Calculated properties

Task: estimate the r²SCAN + spin-orbit coupling result for Mn2Co4Zn3 (No. 164).
Answer: mL(Mn) with spins along the c direction 0.015 μ_B and Mn orbital moment for magnetization along the a axis 0.015 μ_B

Task: estimate the r²SCAN+rVV10 with HSE06 band edges result for 1L bismuth oxychloride contacted by zinc (0001) (remark: this method failed a lab check: a barrier's change between two contacts, against spectra).
Answer: n-type Schottky barrier height -0.344 eV